Simulation summary

DFT (PBEsol) predicts that the neutral tin vacancy (V_Sn) (site 3 of 3) in Sr₂Pt₃AgSn₄ [No. 115] (30-atom supercell) has an average DOS within approximately ±0.4 eV of the Fermi level of 0.473 states/eV per atom.
r2SCAN meta-GGA gives W₂MnB₂ [No. 127] (remark: not the ground state) an average DOS within approximately ±0.4 eV of the Fermi level of 0.336 states/eV per atom, a spin polarisation near the Fermi level of -7.43 % and a maximum site-projected spin moment of 2.580 μ_B.
r2SCAN meta-GGA gives Ba3Sr3Ta2N6 [Pm] a conduction-band effective mass of 0.77 m0.
DFT-LDA gives Fe₆InGaB [No. 174] an average DOS within approximately ±0.4 eV of the Fermi level of 0.856 states/eV per atom, a spin polarisation near the Fermi level of -31.47 %, a maximum site-projected spin moment of 2.187 μ_B, a MAE per atom (> 0 for easy axis) of -0.073 meV per atom, a MAE per unit volume (positive for easy-axis anisotropy) of -1.024 MJ/m³ and a M_orb for the most magnetic atomic species of 0.049 μ_B.
DFT (PBEsol) gives a (010)-oriented Ga₂PSb surface [No. 8] (film thickness 8.2 Å) a computed band gap Eg of 0.81 eV.
r²SCAN+rVV10 predicts that a germanium substitutional on bismuth (Ge_Bi) in Mg₃Rh₃Bi [No. 166] (1 in every 4 substituted) (remark: doubtful: it includes the strain energy of another functional's geometry) has a ΔE_sub of -1.09 eV.
HSE06 hybrid DFT predicts that a (001)-oriented scheelite-type RbO₄I surface (film thickness 12.9 Å) has an average nearest-neighbor distance ⟨dNN⟩ of 1.962 Å, a film thickness (nucleus to nucleus) of 11.74 Å and a min. internuclear distance of 1.757 Å.
r2SCAN meta-GGA gives LaMoO₄F [No. 12] an a-axis lattice constant of 9.968 Å, a b of 7.658 Å and a lattice constant c of 7.149 Å.
r2SCAN meta-GGA gives the (010) surface of Nb4W3 [Cm] (4.8 Å film) a surface energy γ of 3.19 J m⁻².
PBEsol+DMFT predicts that epsilon-FeSi [No. 198] has a largest local d moment surviving at long times in the paramagnet of 0.299 μ_B and a maximum equal-time d-shell moment of 1.622 μ_B.
DFT (PBEsol) gives Ta2WMo [P4/mmm] a formation energy from the elements of -0.15 eV atom⁻¹.
HSE06 hybrid DFT gives the (11-20) surface of AuGa [P63/mmc] (3.8 Å film) (remark: doubtful: it includes the strain energy of another functional's geometry) a surface energy γ of 0.82 J m⁻².
MS-PBEl predicts that a scandium substitutional on zirconium (Sc_Zr) (3-fold site) in 312 MAX phase Zr₃C₂Sn (1 in every 18 substituted) has an average DOS within approximately ±0.4 eV of the Fermi level of 0.247 states/eV per atom.
HSE06 hybrid DFT gives a (101̄0)-oriented Y₄Zn₃Al surface [No. 166] (film thickness 4.3 Å) a work function Φ of 3.24 eV.
DFT (PBEsol) gives a (001)-oriented SnGe₂ surface [No. 63] (13.7-Å-thick slab passivated with hydrogen) a work function Φ of 4.03 eV.
r²SCAN+SOC predicts that a (112̄0)-oriented Au₂AgInSb surface [No. 156] (film thickness 6.4 Å) (remark: doubtful) has an average DOS within approximately ±0.2 eV of the Fermi level of 0.359 states/eV per atom.